As measured, InGaO3 (β-Ga2O3 type, C2/m) has a band gap of 3.3 eV (approximate). HSEsol gives InGaO3 (Cm, monoclinic) a calculated bandgap of 2.5 eV.
PBEsol gives ordered NiGe0.375Si0.625 (Cm, monoclinic) (-2.4% strain along the [010] axis, no transverse cell relaxation) an average distance from each atom to its closest neighbor of 2.274 Å, a minimum distance from Si to its nearest neighbors of 2.252 Å and a distance from silicon to the furthest atom in its first coordination sphere of 2.701 Å.
PBE predicts that CoNi3Si4 (Pm, monoclinic) has a N(E) within ~0.2 eV of E_F of 0.303 states/eV per atom.
PBE+U gives GdMo4Si2 (P42/mnm, tetragonal) a largest single-site spin moment (m_max) of 6.910 Bohr magnetons.
r2SCAN+rVV10 predicts that alpha-Hg2MoO4 (+0.8% axial strain in the [001] direction) has a lattice constant a of 8.706 Å, a lattice parameter b of 11.54 Å, a lattice constant c of 4.935 Å, a mass density of 8.257 g/cm³, an average distance from each atom to its closest neighbor of 1.913 Å and a minimum distance from O to its nearest neighbors of 1.748 Å.
revPBE+D3(BJ) gives Bi3Se4 (R-3m, rhombohedral) a N(E) within ~0.2 eV of E_F of 0.396 states/eV per atom.
PET-MAD-S 1.6 (machine-learned potential) predicts that ordered Hf0.5Zr0.5N (P4/mmm, tetragonal) (biaxial ε_∥ = -3%, (001) plane) (remark: without LO-TO splitting) has a highest-frequency Γ mode without LO–TO splitting of 572 cm⁻¹.
GFN1-xTB (tight binding) predicts that Al3InP4 (P-43m) (+0.5% biaxial strain in the (001) plane) has a strain-induced change in total energy of 0.317 meV/atom and a mean biaxial stress (tension positive) of 0.445 GPa.
TPSS predicts that Ag6BiSbSe6 (R3, rhombohedral) (applied [11-20]–[1-100] shear of +4.5%) has a calculated bandgap of 0.8 eV.
HSE03 predicts that Mg2SSe (R3m) has a calculated min. direct gap of 3.571 eV.
MACE-MPA-0 (machine-learned potential) predicts that Ba2SnPbO6 (P4/mmm, tetragonal) (P4/mmm ordering, 33% unlike pairs) has a configurational energy (Fm-3m ordering taken as zero) of 4.305 meV/atom.
In the lab, unstrained TiO2 (anatase, I41/amd) shows a smallest direct gap of 3.5 eV. GFN1-xTB (tight binding) predicts that α-PbO2-type TiO2 (-0.5% axial strain in the [001] direction) has a calculated min. direct gap of 2.041 eV.